{"formula": "Ag3TiF8", "sg": "No. 21", "xc": "DFT-HSE06", "max abs(m) in Ag atomic spheres [μ_B]": 0.27, "max abs(m) in F atomic spheres [μ_B]": 0.13}
{"formula": "Na2UF6", "sg": "No. 71", "xc": "DFT-HSE06", "max abs(m) in U atomic spheres [μ_B]": 1.68}